Simulation summary

r²SCAN+rVV10 gives Rh on In's site in zinc-blende InSb (F-43m) a distance between Rh and its nearest neighbor Sb in the 0 charge state of 2.54 angstrom and an off-center displacement of Rh (charge state 0) of 0.15 angstrom.